| compound | symmetry | case | functional | remark | result |
|---|---|---|---|---|---|
| Co$_7$Pt$_6$ | R-3m, #166 | - | MEAM (force field) | - | C11 638.1 GPa; C12 -212.7 GPa; C13 79.53 GPa; C33 531.1 GPa; C44 -1906 GPa |
| Nb2MoNi | P4/mmm | (110) surface, 6.8 Å film | HISS | - | work function 4.5 eV |
| Cu$_2$ZnSnSeTe$_3$ | Cm, #8 | V$_{\mathrm{Cu}}^{0}$, periodic cell with 32 atoms | r²SCAN | - | average outward breathing displacement of the defect's nearest neighbours -0.084 Å; largest displacement of a host atom 0.124 Å |
| Cu$_2$CdSnS$_3$Se | Cm, #8 | - | HSE12s | doubtful | computed max. energy gap near E$_F$ 1.337 eV |
| PdPS | P2$_1$3, #198 | - | PET-OMat-S (machine-learned potential) | - | cell volume per atom 17 A^3/atom |
| SrCu$_3$Ge$_2$ | P6$_3$/mmc, #194 | V$_{\mathrm{Cu}}^{0}$ (7-fold site), periodic cell with 36 atoms | PBEsol | - | average DOS within approximately ±0.4 eV of the Fermi level 0.390 states/eV per atom |
| MgLa$_2$Al$_7$ | P-4m2, #115 | Ga$_{\mathrm{Al}}$ (site 1 of 5), substituted fraction x = 1/28 | SOGGA | - | substitution energy -0.2 eV |
| In$_2$HfSiO$_7$ | Cm, #8 | - | PBEsol | - | cell volume per atom 14 A^3/atom |
| TmPd2In | Fm-3m | - | N12 | - | average DOS within approximately ±0.4 eV of the Fermi level 1.814 states/eV per atom; electron spin polarization in an energy window around E$_F$ -71.99 %; largest single-site spin moment (m$_{max}$) 1.300 μB |
| CuF3 | - | neutral Cu vacancy in a sheet, 32-atom cell, F-rich | rMS-RPBEl | doubtful: it includes the strain energy of another functional's geometry | E$_f$ 2.4 eV |
| TiV$_2$NbO$_8$ | Pm, #6 | - | PBEsol | - | total magnetic moment per atom 0.2 Bohr magnetons per atom |
| Ca4Au2Ge | R-3m | (10-11) surface, 8.6 Å film | HSE06 | doubtful: it includes the strain energy of another functional's geometry | surface energy γ 0.7 J/m^2 |